Compound; Space group; Functional; Remark; Conduction-band effective mass [m_e]
Ac1 K2 La1 Se4; P2/m; SOGGA; doubtful; 0.57
B1 In3 P4; Pmm2; DFT (LDA); doubtful: the gap is so narrow that the bands may be inverted; 0.30
ZrGeO4; I-4m2; AK13; -; 0.66
CdSnTeO6; P312; DFT (r2SCAN); -; 0.27
Ga1 In3 Sb4; P4̄m2; mTASK; doubtful: the gap is so narrow that the bands may be inverted; 0.02
Se4 Si1 Tl2 Zn1; I4̄2m; GLLB-SC; -; 0.35
Sr2PbO4; Cmce; TASK; -; 0.74
Ga2 N4 Si1 Sr1; I4̄2m; TASK; -; 0.24
Li2SiS3; Cc; DFT (r2SCAN); -; 0.48
AgZnVS3O; P1; DFT (r2SCAN); -; 0.71
In2TeS5; P1; DFT-PBEsol; doubtful; 0.89
Ag1 Al2 Cu1 S2 Se2; P1; DFT (LDA); -; 0.15
Mg2Si2P2SbAs; P1; DFT-PBEsol; -; 0.29
As5 Ga5 In1 Sb1; P3m1; hybrid DFT (HSE06); doubtful: the gap is so narrow that the bands may be inverted; 0.04
Ba2CdS3; Immm; v2-sregTM; -; 0.31
Hg2 Mg1 S1 Te3 Zn1; Cm; DFT (r2SCAN); -; 0.09